Simulation summary

| Formula | Space group | Theory | Average volume per atom [Å3/atom] |
|---|---|---|---|
| BaLi<sub>2</sub>Pd | Cmcm | DFT-r2SCAN | 25 |